Calculated properties

According to HSE06, NbAg<sub>3</sub>Se<sub>2</sub>Te<sub>2</sub> (space group Cmm2) has a speed of sound (shear waves, polycrystal) of 1.387 km/s and a Debye temperature derived from elastic moduli of 144.3 K.
At the PBEsol level, InMnNO (space group Pmc2<sub>1</sub>) (remark: not the ground state) shows a formation energy from the elements of -0.53 eV atom⁻¹.
According to r2SCAN+D3(BJ), GaBNAs (space group P-6m2) has a volume per atom of 16.1 A^3/atom.
According to PBEsol, Hf2PtAl3 (space group Cmmm) (on the lattice of Ti2PtAl3) has a wavenumber of the lowest-lying optical phonon at the Brillouin zone centre (negative if imaginary) of 115.6 cm^-1.
At the PET-MAD-S 1.6 (machine-learned potential) level, CuAuY<sub>2</sub> (space group Amm2) shows a volume per atom of 22.8 A^3/atom.
At the LDA level, CaHfO3 (space group R-3) (remark: doubtful: it includes the strain energy of another functional's geometry) shows a structural energy difference relative to the Imma form of 10.59 meV per atom.
At the r2SCAN level, Fe4As3PTe4 (space group P1) (remark: doubtful) shows a hole effective mass m<sub>h</sub>* harmonically averaged over directions of 1.136 m0.
At the PBEsol level, CdNa<sub>2</sub>GeSe<sub>4</sub> (space group I-42m) shows a bulk modulus of 29 GPa.
According to PET-OMAD-S (machine-learned potential), PbMgK<sub>2</sub>Te<sub>4</sub> (space group I-42m) has an elastic stiffness constant C<sub>44</sub> of 6.94 GPa, a polycrystalline Poisson's ratio ν (Hill average) of 0.286, a longitudinal sound speed in the polycrystalline material of 2.356 km/s, a speed of sound (shear waves, polycrystal) of 1.290 km/s and a Debye temperature derived from elastic moduli of 133.2 K.
At the SevenNet-0 (machine-learned potential) level, Zn<sub>2</sub>Cu<sub>6</sub>N (space group P4/mmm) shows a wavenumber of the lowest-lying optical phonon at the Brillouin zone centre (negative if imaginary) of 39.52 cm^-1.
According to vdW-DF-C09, Bi<sub>2</sub>MgO<sub>6</sub> (space group P-31m) (remark: without LO-TO splitting) has a highest-frequency Γ mode without LO–TO splitting of 524 cm^-1.
According to r2SCAN, RbIF<sub>2</sub> (space group C2/m) has an ε<sub>s</sub> of 5.1.
At the LDA level, Sb3GaS4Te2 (space group Cm) shows a hole effective mass m<sub>h</sub>* harmonically averaged over directions of 0.367 m0.
At the BLYP level, IrMo (space group P4/mmm) shows a density of states N(E) averaged over approximately E<sub>F</sub> ± 0.4 eV of 0.641 states/eV per atom.
According to PBEsol, CuZn<sub>2</sub> (space group P4/nmm) (using the Ag<sub>2</sub>Cu cell parameters) has a mean NN distance of 2.672 angstrom and an average first-shell bond length around the Zn site of 2.835 angstrom.
At the r2SCAN level, Ni<sub>2</sub>Mo<sub>3</sub> (space group C2/m) shows a formation energy from the elements of 0.01 eV atom⁻¹.
At the WC level, Sc3ZrN4 (space group Cmmm) (on the lattice of Sc3TiN4) shows a density of states N(E) averaged over approximately E<sub>F</sub> ± 0.2 eV of 0.140 states/eV per atom.
According to LDA, CoAlGe (space group P4/nmm) has a density of states N(E) averaged over approximately E<sub>F</sub> ± 0.4 eV of 0.585 states/eV per atom and a maximum site-projected spin moment of 0.000 Bohr magnetons.
According to WC, CuNiZr<sub>4</sub> (space group I422) has a density of states N(E) averaged over approximately E<sub>F</sub> ± 0.2 eV of 1.091 states/eV per atom.
At the LC-ωPBE level, Ga<sub>3</sub>AgAs<sub>2</sub>Se<sub>2</sub> (space group P-4m2) shows a calculated smallest valence-to-conduction band gap at the same k-point of 5.712 eV.
According to r2SCAN, ordered Cd<sub>0.75</sub>Zn<sub>0.25</sub>Te (space group Pm) has a hole effective mass m<sub>h</sub>* harmonically averaged over directions of 0.268 m0.
At the SCAN+rVV10 level, TiSiC<sub>2</sub> (space group R3m) shows a formation energy from the elements of -0.25 eV atom⁻¹.
According to vdW-DF-cx, IrMn<sub>2</sub>B<sub>2</sub> (space group Cmmm) has a density of states N(E) averaged over approximately E<sub>F</sub> ± 0.2 eV of 0.807 states/eV per atom, a spin polarisation of the electronic states near the Fermi level of 6.79 % and a maximum site-projected spin moment of 2.350 Bohr magnetons.
At the HSE12s level, CuAuLaCa (space group Amm2) shows a calculated bandgap of 0.00 eV.